Computed values

Formula  Space group  Case  Method  Remark  Result
a free-standing (011) film of 8 cation layers cut from polar orthorhombic (Pca21) HfO2  -  polar axis c, with 2 H2O taken up on each face and 1 × (H⁺ taken off on the positive face and H⁺ added on the negative face) per 37 Å² cell  r2SCAN+rVV10  not checked against measurements; sensitive to the arrangement of H; the k-mesh can miss a band edge  electron affinity (EA) based on the bulk conduction band edge, on the face with positive polarisation charge 2.44 eV; electron affinity from the bulk CBM at the negative polar surface 1.06 eV
polar Pca2₁ phase of Hf0.5Zr0.5O2 with 18.8 cat.% Ga and compensating vacancies on 4.69% of O sites  -  no applied stress, one SQS realization with cell contents Hf13Zr13Ga6O61  GGA-PBEsol  not checked against measurements  bulk modulus (Voigt–Reuss–Hill average) 170 GPa; shear modulus G (VRH) 76 GPa
loss of I⁻ from SiHI on gas-phase electron attachment to leave neutral SiH  -  -  ωB97M-V//ωB97X-D3(BJ)  not checked against measurements  Eth (thermochemical, 0 K) 0.06 eV
monoclinic HfO2(010) between W(110) electrodes with 5.6 more O per nm²  -  added O atom (bonded to 5 W at 1.96 to 2.32 Å; 3.5 Å into the electrode from the electrode's outer plane) at interstitial O (3.5 Å into the electrode from the electrode's outer plane) in a stack  r2SCAN ΔSCF  atoms' shifts narrowly missed their lab check; one small model of the interface; the shift's zero is unsure by a few tenths of an eV; includes this model's interface dipole  O 1s core-level shift relative to the mean binding energy 3 to 5.5 Å from the metal in defect-free monoclinic HfO2(010) 1.16 eV
surface reaction CH3C(O)NCH(ads) + O(ads) → CH3C(O)NC(ads) + OH(ads) on Ru(10-15)  -  -  r2SCAN+rVV10//rev-vdW-DF2  the same calculation in rev-vdW-DF2 missed its lab check  Ea relative to separately adsorbed reactants 1.42 eV
B2 RhGa  Pm-3m  cell and coordinates from the r²SCAN meta-GGA  HSE06 hybrid DFT  -  average Fermi velocity 9.29 ×10⁵ m/s
substitutional Ni on the Al site at the Σ3 (111)[1-10] symmetric tilt grain boundary of CsCl-type RuAl  -  solute at the most compressed Al site of the GB, 1 atom per 0.62 nm²  r2SCAN meta-GGA  not checked against measurements  segregation energy E_seg (zero: solute substituting in bulk RuAl, negative: bound) -0.32 eV
interstitial H in amorphous In-Zn oxide (In:Zn = 5:1)  -  174-atom sample no. 1  HSE06 + transition-state theory with r2SCAN prefactors  a learned potential made the glass; the activation energy is too high, to judge by measurements  log10 of the defect diffusion coefficient in cm²/s for charge state +1 at 100 °C -17.1; log10 of the defect diffusion coefficient in cm²/s for charge state +1 at 200 °C -14.0; log10 of the defect diffusion coefficient in cm²/s for charge state +1 at 300 °C -12.0; log10 of the defect diffusion coefficient in cm²/s for charge state +1 at 400 °C -10.5
the gas-phase dissociative ionization e⁻ + WHF4 → WHF3 + F⁺ + 2 e⁻  -  -  B2GP-PLYP-D3(BJ)//ωB97X-D3(BJ)  not checked against measurements  Eth (thermochemical, 0 K) 22.30 eV
V2AlC  P63/mmc  vacancy-mediated migration of silicon, substituting for Al, as a complex with a vacant Al site  r2SCAN meta-GGA  -  magnetic moment of Si at the transition state 0.0 Bohr magnetons; relaxation volume ΔV_rel at the transition state -2.9 Å^3; shortest Si–Al separation in the transition-state geometry 2.65 Å; shortest Si–V separation in the transition-state geometry 2.66 Å
amorphous InGaZnO4  -  O atom (bonded to 3 Ga; 2.71 Å from the defect) at an O vacancy holding one H (charge +1; as H on metal; the missing O was bonded to 1 In, 2 Ga and 1 Zn; nearest metals Zn at 2.0 Å, Ga at 2.2 Å, In at 2.3 Å, Zn at 3.3 Å and Ga at 3.4 Å)  HSE06 on r2SCAN geometries  such values missed their lab check; a learned potential made the glass; includes a lasting rearrangement of the glass  ¹⁷O quadrupole coupling C_Q (eQV_zz/h) 6.09 MHz
monolayer GeS in the SnS structure  -  biaxial strain: -1%, starting geometry for relaxation: polar  r2SCAN+rVV10  not checked against measurements  σ_armchair (2D, tension positive) -0.41 N/m; normal component of the 2D stress tensor along zigzag (tension-positive convention) -0.77 N/m
an interstitial N2 molecule in amorphous In-Ga-Zn oxide (In:Ga:Zn = 3:1:1)  -  at a site beside a void where it rests at charge 0 as an N2 molecule, with N bonded to no metal, and N bonded to no metal, Fermi level at the conduction band minimum, against N2 gas  r2SCAN meta-GGA  a learned potential made the glass; not checked against measurements; without dispersion; one site in one model  formation energy in charge state 0 1.15 eV
a-TiO2 with a surface OH coverage of 4.1 per nm²  -  reaction O-H* + MoCl5 → O-MoCl4* + HCl at a full inhibitor layer of acetylacetone (enol) (bound by Hacac + OH* → C5H7O2* + H2O; 2.0 per nm²), 1.46 nm² surface unit cell, gas-phase pressure of 10 Pa  transition-state theory on optB88-vdW//r2SCAN+rVV10  not checked against measurements; one patch of a glass that a learned potential made; with estimated vibrations  log10 of the net turnover frequency in s⁻¹ at 250 °C, neglecting competing reactions 4.1; log10 of the net turnover frequency in s⁻¹ at 400 °C, neglecting competing reactions 3.9; log10 of the net turnover frequency in s⁻¹ at 550 °C, neglecting competing reactions 3.4
amorphous indium-zinc oxide (1:3 In:Zn)  -  In atom (bonded to 5 O; 3.28 Å from the defect) at an O vacancy holding two H (charge +2; as one H on metal and a hydroxyl; the missing O was bonded to 3 In and 1 Zn; nearest metals Zn at 2.1 Å, In at 2.1 Å, In at 2.2 Å, In at 2.7 Å and Zn at 2.8 Å)  LAK on r2SCAN geometries  such values missed their lab check, which had only other elements; a learned potential made the glass  QCC C_Q for In-115 201 MHz
fifth intermediate in the aqueous cleavage of the Si-N bond of Si(NH2)3-NH2 (a cluster model of silicon nitride) by HF with H3O⁺  -  3 further explicit waters, etchant at 1 mol/L, its parts already together, associative path; at this point: adduct  ωB97M-V/SMD//B3LYP-D4  -  Wiberg bond index (WBI) for the Si-N bond to the departing group 0.67; intrinsic atomic orbital (IAO) charge on the Si center 1.79 e; IAO charge on the leaving N -1.00 e
bare Ru(0001) vs. methylated a-SiO2 as a SiOCH model (2.8 nm⁻² Si-CH3, 1.4 nm⁻² OH)  -  initial uptake of bis(ethylcyclopentadienyl)ruthenium after the inhibitor trimethoxy(propyl)silane (100 Pa; a full layer wherever it stays), precursor partial pressure 10 Pa  transition-state theory on r2SCAN+rVV10 (no better than guessing on published processes)  this method missed its lab check on sticking probabilities; first steps on ideal surfaces, not a film's selectivity; one patch of a glass that a learned potential made; the limits are for a further step that takes 1 s or no time; the slab may have a lower form; this approach missed its lab check on selectivity; uptake on Ru(0001) is rough; uptake on SiOCH may be too high  lower limit of log10 r_uptake(Ru(0001)) − log10 r_uptake(SiOCH) at 150 °C 4.2; upper end of the range of log10(rate on Ru(0001) / rate on SiOCH) for uptake at 150 °C 8.1
electron-attachment-induced fragmentation of vapor-phase SiI4 into SiI3⁻ and neutral I  -  -  r2SCAN-D4//ωB97X-D3(BJ)  not checked against measurements  Eth (thermochemical, 0 K) -0.39 eV
Ir  Fm-3m  interstitial H at the 60° dislocation with Burgers vector b = 1/2⟨110⟩, b = 1/2⟨110⟩, ξ ∥ ⟨110⟩, (111) glide plane, defect repeated periodically every 8.1 Å along the line  GGA-PBEsol  -  H nearest-neighbour distance in bulk 1.95 Å; Löwdin atomic charge on H (bulk) -0.09 e
bare W(110)  -  reaction HfCp(NMe2)3 → C11H22HfN3* + H* (by C-H scission; HfCp(NMe2)3 = (cyclopentadienyl)tris(dimethylamido)hafnium) at a full inhibitor layer of C6H6 (bound by C6H6 → C6H5* + ½ H2; 2.7 per nm²), 1.48 nm² cell, gas at 10 Pa  transition-state theory on rev-vdW-DF2//r2SCAN+rVV10  not checked against measurements; with estimated vibrations  Arrhenius activation energy of the reaction from the adsorbed state at 250 °C 1.33 eV; log10(k/s⁻¹) from the adsorbed state at 250 °C -4.6; log10 of the reactive sticking probability at 250 °C -17.2
rock-salt phase of Al0.67Sc0.33N containing 18.8 at.% Ca (cation basis) with a compensating N-site vacancy fraction of 6.25%  -  no applied stress, one SQS realization with cell contents Al23Sc16Ca9N45  r2SCAN+rVV10  -  effective coordination number (ECN) of Al 4.4; mean bond distance of Al to its bonded neighbours 1.973 Å; effective coordination number (ECN) of Sc 5.1; mean bond distance of Sc to its bonded neighbours 2.195 Å; effective coordination number (ECN) of Ca 5.1; mean bond distance of Ca to its bonded neighbours 2.387 Å
single Bi atom on freestanding monolayer 1H-WS2 with one W and three adjacent S atoms removed from the upper face  -  adsorbed state for incidence from below  r2SCAN+rVV10  -  QB(Bi) 0.52 e; Hirshfeld-partitioned spin magnetization on Bi 0.06 Bohr magnetons; net spin moment 1 Bohr magnetons; shortest Bi-W distance 2.85 Å
gas-phase dissociation WOF4(OMe2) → WOF3(OMe2) + F  -  -  r2SCAN-D4//ωB97X-D3(BJ)  not checked against measurements  bond dissociation energy at 0 K 5.44 eV
gas-phase reaction TiCp(OMe)3 + NH3 → TiCp(NH2)(OMe)2 + MeOH  -  -  ωB97M(2)//PBE0-D3(BJ)  not checked against measurements; the barrier from the reactants' complex may be much higher  single-step enthalpy of the transition state relative to separated reactants at 298 K 65.6 kJ mol⁻¹
amorphous In-Ga oxide (In:Ga = 1:1)  -  O atom (neighbours Ga at 1.89 Å (which has 4 O), In at 2.08 Å (4 O), In at 2.18 Å (5 O); 2.12 Å from the defect) at an O vacancy (charge +2; the missing O was bonded to 2 In and 1 Ga; nearest metals In at 2.2 Å, In at 2.4 Å, Ga at 2.8 Å, Ga at 3.1 Å and Ga at 3.4 Å), 1 eV broadening, energy scale calibrated to ZnO's measured peak  LAK with a full core hole on r2SCAN geometries  such values missed their lab check; a learned potential made the glass; includes a lasting rearrangement of the glass  oxygen K-edge photoabsorption onset (defined by σ reaching 0.25 Mb) 531.39 eV; normalized first moment of the O K-edge XAS spectrum over 528–548 eV 538.34 eV; location of the 1st of 4 maxima in the O K-edge absorption cross-section 532.9 eV; O K-edge NEXAFS peak energy (2nd peak out of 4) 537.7 eV; position of the 3rd of 4 oxygen K-edge X-ray absorption peaks 540.4 eV; energy position of peak 4 of 4 in the O K-edge X-ray absorption near-edge structure 544.5 eV
isolated O⁰–Pb⁰ atom pair  -  spin treatment: unrestricted, state: lowest found  scalar-relativistic LDA  unlike r2SCAN's  net unpaired electron count at an internuclear distance of 1.1 Å 0.00
diamond cubic Si  Fd-3m  Ga on Si's site next to Sn on Si's site, charge 0, spin 1/2, about C3v symmetry  r2SCAN on HSE06 geometries  probably depends on the cell's size  spin population summed over all Ga atoms 0.10 electrons; spin population summed over all Si atoms 0.74 electrons; spin population summed over all Sn atoms 0.15 electrons
gas-phase reaction SnF4 + H2S → SnF3(SH) + HF  -  -  PBE0-D3(BJ)  not checked against measurements  ΔH_298K for the reaction -34.5 kJ mol⁻¹; ΔS of reaction at T = 298 K and p = 1 bar 17 J/(mol K)
F-43m SiGe containing 7.3×10²⁰ cm⁻³ of Ga_Ge defects (3.12% of Ge sites)  -  ordered alloy, periodic dopants in charge state q = 0, undoped lattice parameters from r2SCAN, w/o SOC  HSE06 on r2SCAN geometries  this method missed its lab check  calculated change in the gap between the host-like VBM and CBM on doping -0.071 eV
thermal ALD of Ni2Si on Ni-terminated δ-Ni2Si(100) (axes b < a < c) from Ni(iPr-amd)2, then SiH3Cl  -  doses: 10 Pa for 2 s then 100 Pa for 10 s, with 5 s purges, iPr-amd: N,N'-diisopropylacetamidinate  a mean-field microkinetic model on optB88-vdW//rev-vdW-DF2 (worse than guessing on published processes)  this model missed its lab check; growth from the precursor alone may be false; the model has no sink for the precursor's carbon, so any that stays limits growth; saturation is unsure, as dense layers rebuild the surface; unlimited, CVD-like growth from an endless supply of gas, off the film's composition, with solid C favoured  net Ni loading per cycle at T = 400 °C 2000 atoms/nm²; net Si loading per cycle at T = 400 °C 4000 atoms/nm²
gaseous MoHCl4⁺  -  rearranged, cation of: tetrachlorohydridomolybdenum  ωB97M-V//ωB97X-D3(BJ)  -  spin multiplicity of the ground state 3
4H-SiC  -  tellurium–vacancy complex (TeSi–VSi), in the lowest-lying minimum on its diffusion path  DD-r2SCAN  a rival form or path lies close; the supercell may bias an open shell's anisotropy; not checked against measurements  minimum principal component of the elastic dipole tensor, charge state +1, Fermi level at the valence band maximum (positive for expansion) -17.9 eV; middle eigenvalue of the elastic dipole tensor, charge state +1, EF at the valence band maximum (positive for lattice expansion) 2.3 eV; P1 in the +1 charge state for EF = Ev (elastic dipole principal values ordered P1 ≥ P2 ≥ P3, positive for dilatation of the crystal) 12.7 eV